Computed values

compound; case; method; remark; lower-limit uptake-rate ratio of bare silicon to HfO₂ at 400 °C (log10 scale); lower-limit uptake-rate ratio of bare silicon to HfO₂ at 500 °C (log10 scale); lower-limit uptake-rate ratio of bare silicon to HfO₂ at 600 °C (log10 scale); log₁₀ of the bare Si to HfO₂ uptake-rate ratio at 400 °C (upper limit); log₁₀ of the bare Si to HfO₂ uptake-rate ratio at 500 °C (upper limit); log₁₀ of the bare Si to HfO₂ uptake-rate ratio at 600 °C (upper limit)
Si(100) (bare, buckled dimers, p(2×2)) vs. HfO₂ (amorphous, 6.7 OH nm⁻²); initial uptake of GeH4 with no inhibitor, partial pressure of the precursor: 10 Pa; transition-state theory on r2SCAN+rVV10 (no better than guessing on published processes); "this method missed its lab check on sticking probabilities; first steps on ideal surfaces, not a film's selectivity; one patch of a glass that a learned potential made; the limits are for a further step that takes 1 s or no time; this approach missed its lab check on selectivity; uptake on bare Si may be too low"; 5.7; 5.2; 4.5; 10.3; 9.2; 7.9